Computed values

| Crystal | Case | Method | Remark | ⁷¹Ga quadrupolar coupling constant C_Q [MHz] | Quadrupolar asymmetry parameter ηQ |
|---|---|---|---|---|---|
| amorphous InGaZnO4 of low density (5.53 g/cm³) | Ga atom (bonded to 4 O at 1.82 to 1.90 Å), defect-free, quenched sample 8 | DFT-r2SCAN | such values missed their lab check; a learned potential made the glass | 20.9 | 0.53 |